Calculated properties

HSEsol gives orthorhombic TiVCr [Imma] a volume of 13.5 Å³/atom. optB88-vdW predicts that monoclinic LiCdI3 [C2/m] has a volume of 37.7 Å³/atom. GGA-PBEsol gives tetragonal Pb2CdTe3 [I4/mmm] a bulk modulus of 46 GPa. GGA-PBEsol predicts that cubic Au2CuIn [Fm-3m] (remark: without LO-TO splitting) has a top optical phonon of 148 cm-1.